Calculated properties

* Rh2RuAl4 in R3m: HISS (remark: doubtful: the average over energy may be far from the value at the Fermi level itself, and can even change the other way) average DOS within approximately ±0.2 eV of the Fermi level 0.410 states/eV per atom